{"formula": "In₂Ga₂AlP₅(11-20) slab", "sg": "R3m, no. 160", "case": "6.0 Å film", "xc": "DFT (PBE)", "mean nearest-neighbour distance [Å]": 2.416, "z_max − z_min of the slab's atomic positions [Å]": 4.752, "minimum nearest-neighbour distance [Å]": 2.333}
{"formula": "perovskite cadmium metastannate(001) slab", "case": "8.2 Å film", "xc": "DFT (PBEsol)", "mean nearest-neighbour distance [Å]": 2.085, "z_max − z_min of the slab's atomic positions [Å]": 7.242, "minimum nearest-neighbour distance [Å]": 1.978}
{"formula": "IrCoAl₂", "case": "(110) slab, about 8 Å thick, with Ti for the outermost Al", "xc": "DFT (PBEsol)", "mean nearest-neighbour distance [Å]": 2.493, "thickness between the outermost atoms [Å]": 6.508, "nearest-neighbor distance between a substituted site and the rest of the film [Å]": 2.536}
{"formula": "W3GeSi5", "sg": "Fmm2", "case": "(010) surface, 13.7 Å film", "xc": "DFT (PBEsol)", "mean nearest-neighbour distance [Å]": 2.544, "z_max − z_min of the slab's atomic positions [Å]": 11.58, "minimum nearest-neighbour distance [Å]": 2.501}
{"formula": "SnGeSb₄Se₄Te₄", "sg": "Cm, no. 8", "case": "isolated sheet, 1 layer", "xc": "rVV10", "mean nearest-neighbour distance [Å]": 2.879, "thickness between the outermost atoms [Å]": 11.14, "lattice parameter a [Å]": 4.224, "b-axis lattice constant [Å]": 7.340}
{"formula": "Sc3Al", "sg": "P63/mmc", "case": "(0001) surface, 5.0 Å film", "xc": "r2SCAN meta-GGA", "mean nearest-neighbour distance [Å]": 2.969, "z_max − z_min of the slab's atomic positions [Å]": 2.613, "minimum nearest-neighbour distance [Å]": 2.969}
{"formula": "ZrN (zirconium(III) nitride)", "sg": "P6₃/mmc, no. 194", "case": "(10-10) facet, 5.5 Å film", "xc": "DFT (PBEsol)", "mean nearest-neighbour distance [Å]": 2.190, "z_max − z_min of the slab's atomic positions [Å]": 3.940, "minimum nearest-neighbour distance [Å]": 2.168}
{"formula": "HfSnSe₂Te₂", "sg": "Pm, no. 6", "case": "isolated sheet, 2 layers", "xc": "PBE+D3(BJ)", "mean nearest-neighbour distance [Å]": 2.744, "thickness between the outermost atoms [Å]": 9.921, "average interlayer distance d [Å]": 6.510}
{"formula": "rock salt tin antimonide(001) slab", "sg": "Fm-3m, no. 225", "case": "15.5 Å film", "xc": "DFT (PBE)", "mean nearest-neighbour distance [Å]": 2.999, "z_max − z_min of the slab's atomic positions [Å]": 12.32, "minimum nearest-neighbour distance [Å]": 2.948}
{"formula": "SrFe₂As₂ (strontium iron arsenide)", "sg": "I4/mmm, no. 139", "case": "(101) facet, 11.1 Å film", "xc": "DFT (PBEsol)", "remark": "doubtful", "mean nearest-neighbour distance [Å]": 2.446, "z_max − z_min of the slab's atomic positions [Å]": 10.12, "minimum nearest-neighbour distance [Å]": 2.224}
{"formula": "Eu₂STe(110) slab", "sg": "P4/mmm, no. 123", "case": "6.2 Å film", "xc": "DFT (PBE)", "mean nearest-neighbour distance [Å]": 2.956, "z_max − z_min of the slab's atomic positions [Å]": 3.953, "minimum nearest-neighbour distance [Å]": 2.771}
{"formula": "PtNiO₄", "sg": "C2/m, no. 12", "case": "isolated sheet, 2 layers", "xc": "PBE+D3(BJ)", "mean nearest-neighbour distance [Å]": 1.927, "thickness between the outermost atoms [Å]": 6.339, "average interlayer distance d [Å]": 4.404}
{"formula": "Sn₂GeTe₅Se", "case": "isolated sheet", "xc": "r2SCAN meta-GGA", "mean nearest-neighbour distance [Å]": 2.806, "thickness between the outermost atoms [Å]": 3.577, "lattice parameter a [Å]": 3.992, "b-axis lattice constant [Å]": 20.71, "average distance from Se to its 3 nearest neighbors [Å]": 2.689, "average distance from Te to its 3 nearest neighbors [Å]": 2.905}
{"formula": "Co (cobalt metal)", "sg": "Fm-3m, no. 225", "case": "(110) facet, 6.1 Å film", "xc": "DFT (PBEsol)", "mean nearest-neighbour distance [Å]": 2.357, "z_max − z_min of the slab's atomic positions [Å]": 4.683, "minimum nearest-neighbour distance [Å]": 2.342}
{"formula": "GaAl₄As₅(010) slab", "sg": "Cm, no. 8", "case": "6.0 Å film", "xc": "r2SCAN meta-GGA", "mean nearest-neighbour distance [Å]": 2.435, "z_max − z_min of the slab's atomic positions [Å]": 4.472, "minimum nearest-neighbour distance [Å]": 2.417}
{"formula": "CuZnO₂(11-20) slab", "sg": "P3m1, no. 156", "case": "9.6 Å film", "xc": "DFT (PBEsol)", "mean nearest-neighbour distance [Å]": 1.894, "z_max − z_min of the slab's atomic positions [Å]": 8.158, "minimum nearest-neighbour distance [Å]": 1.821}